DFT results

formula; system; method; remark; initial-state Si 2p binding-energy shift caused by the defect (one atom 1.6 Å from the defect's centre, the lower in value of 2 sorts there) [eV]; initial-state Si 2p binding-energy shift caused by the defect (one atom 1.6 Å from the defect's centre, the higher in value of 2 sorts there) [eV]; initial-state O 1s binding-energy shift caused by the defect (one atom 2.6 Å from the defect's centre, the 3rd highest in value of 3 sorts there) [eV]; initial-state O 1s binding-energy shift caused by the defect (one atom 2.6 Å from the defect's centre, the 2nd highest in value of 3 sorts there) [eV]; initial-state O 1s binding-energy shift caused by the defect (mean over 2 atoms 2.6 Å from the defect's centre, the highest in value of 3 sorts there) [eV]; initial-state O 1s binding-energy shift caused by the defect (one atom 2.7 Å from the defect's centre, the lower in value of 2 sorts there) [eV]
SiO2 on Si(001) under 1.5% biaxial compression; "interstitial O (charge -1; spin moment 1 μB; 4.1 Å into the amorphous SiO2 from the interface; nearest its centre are O at 0.0 Å, Si at 1.6 Å and Si at 1.6 Å) in a stack"; PBEsol on HSE06 geometries; "atoms' shifts narrowly missed their lab check; one small model of the interface; includes a wider rearrangement of the stack; atoms move off their sites; a lower structure may be missing"; -0.42; -0.30; -0.52; -0.30; -0.20; -0.72